InP, beryllium on the indium site adjacent to oxygen on the phosphorus site (BeIn–OP), in the q = +2 charge state; r2SCAN (remark: such values missed their lab check, which had only other elements; one k-point can split like atoms by about 0.3 eV); initial-state P 2p binding-energy shift from the perfect crystal (one atom 4.4 Å from the defect's centre): 0.61 eV; initial-state In 3d binding-energy shift from the perfect crystal (mean over 2 atoms 4.5 Å from the defect's centre): 0.33 eV; initial-state In 3d binding-energy shift from the perfect crystal (one atom 4.6 Å from the defect's centre): 0.26 eV; initial-state In 3d binding-energy shift from the perfect crystal (mean over 2 atoms 4.8 Å from the defect's centre): 0.25 eV; initial-state P 2p binding-energy shift from the perfect crystal (mean over 2 atoms 5.8 Å from the defect's centre): 0.64 eV; initial-state P 2p binding-energy shift from the perfect crystal (one atom 5.9 Å from the defect's centre): 0.64 eV